compound & system & method & remark & result \\
\hline
diamond cubic elemental silicon & native Si interstitial, charge -1, C2v symmetry, local vibrational mode: the only one, mainly a stretch of Si-Si & r2SCAN meta-GGA & - & isotope shift of the harmonic wavenumber (³⁰Si in place of ²⁸Si at the defect's Si) -2.7 cm-1 \\
4H-carborundum & complex formed by Si-site Ti and a native C interstitial, 4H polytype, charge 0, Cs symmetry, local vibrational mode: the 2nd highest of 3, an asymmetric Si-C-Ti stretch & r2SCAN meta-GGA & may lie within the host's longitudinal optical band & isotope shift of the harmonic wavenumber (¹³C in place of ¹²C at the defect's C) -17.6 cm-1 \\